Calculated properties

crystal; system; functional; remark; result
reaction Ti(CH3C(CH2)CH3)(N(CH3)2)2Cl* → Ti(N(CH3)2)2Cl* + CH3C(CH2)CH3* on Al-terminated Al3Ti(110); -; optB88-vdW//rev-vdW-DF2; this method puts whole depositions too far uphill; reaction energy (each species adsorbed separately) -0.41 eV
the reaction MoOCl4* → MoCl4* + O* on Si-terminated Mo5Si3(110); -; optB88-vdW//rev-vdW-DF2; "this method puts whole depositions too far uphill; a bond is so stretched that an adsorbate may be little more than its pieces"; reaction energy (each species adsorbed separately) -1.02 eV
breakdown of CCO already adsorbed on ruthenium (10-15) into CO* and adsorbed C; -; rev-vdW-DF2; not checked against measurements; reaction energy (each species adsorbed separately) -0.47 eV
amorphous TiO2 with 4.1 OH per nm²; "reaction [C4H9S]* + MoO2Cl2 → Cl* + [C4H9S]MoO2Cl at a full inhibitor layer of butanethiol (bound by BuSH + OH* → C4H9S* + H2O; 2.7 per nm²), less one molecule per cell,, 1.46 nm² cell"; rev-vdW-DF2//r²SCAN+rVV10; "not checked against measurements; one patch of a glass that a learned potential made"; reaction energy (from the separated reactants to the separated products) -0.07 eV
SiHF3* dissociation to SiHF2* + F* at the (211) surface of rhodium; -; RPBE//rev-vdW-DF2; not checked against measurements; reaction energy (each species adsorbed separately) 0.40 eV
TiN(111), with a full layer of O in the places of the next N, and H on one O in three, carrying the product of O-H* + MoCl5 → O-MoCl4* + HCl; reaction MoCl4* + H2 → MoHCl3* + HCl, 0.93 nm² supercell; RPBE//r²SCAN+rVV10; "not checked against measurements; the precursor's own reaction is doubtful"; reaction energy (from the separated reactants to the separated products) 0.80 eV
the reaction Al(C2H5)* + H* → Al* + C2H6* on Al-terminated γ-TiAl(110); -; optB88-vdW//rev-vdW-DF2; this method puts whole depositions too far uphill; reaction energy (each species adsorbed separately) 0.87 eV
bond-breaking step that turns adsorbed AlH(CH3)Cl into adsorbed Al(CH3)Cl plus hydrogen adatom on Al/Ir-terminated IrAl(110); -; optB88-vdW//rev-vdW-DF2; "this method puts whole depositions too far uphill; a bond is so stretched that an adsorbate may be little more than its pieces"; reaction energy (each species adsorbed separately) 0.04 eV